Computed values

PBE gives Sn3Ge3Si4 (Imm2, #44) a formation energy of 0.12 eV per atom.
MS2 gives PbSiCSn (Pmm2, #25) (remark: doubtful: it includes the strain energy of another functional's geometry) a formation energy of 0.46 eV per atom.
r2SCAN predicts that GeScSbSe4 (I-4m2) (remark: doubtful: it includes the strain energy of another functional's geometry) has a formation energy of -0.72 eV per atom.
PBEsol predicts that HfWZr2Si4 (Pm, #6) (remark: doubtful: it includes the strain energy of another functional's geometry) has a formation energy of -0.70 eV per atom.
SevenNet-l3i5+D3(BJ) (machine-learned potential) predicts that AsAlO3 (R3m, #160) has a formation energy of -2.07 eV per atom.
PBE+U predicts that V2CaLi2O7 (Cmcm, #63) has a formation energy of -2.57 eV per atom.
PBE predicts that ZnPbSSe (Pmm2, #25) has a formation energy of -0.47 eV per atom.
r2SCAN gives Ga2NAs (R3m, #160) a formation energy of -0.18 eV per atom.
PBEsol predicts that spinel cadmium indium selenide has a formation energy of -0.52 eV per atom.
PBEsol gives Pb2SbI (P3m1, #156) a formation energy of -0.25 eV per atom.
LDA gives VWNb2O8 (Cmm2, #35) (remark: doubtful: it includes the strain energy of another functional's geometry) a formation energy of -2.76 eV per atom.
PBEsol gives Hg2TeS (Cm, #8) a formation energy of -0.14 eV per atom.
PBE predicts that V2SSe3 (P-3m1) (remark: doubtful: it includes the strain energy of another functional's geometry) has a formation energy of -0.73 eV per atom.
LDA gives TeSe (Imma, #74) (remark: doubtful: it includes the strain energy of another functional's geometry) a formation energy of 0.07 eV per atom.
PBE gives Au4N3Br3 (C2, #5) a formation energy of 0.87 eV per atom.
PBE+U predicts that VLi3Rb2O4 (Ibam, #72) has a formation energy of -2.02 eV per atom.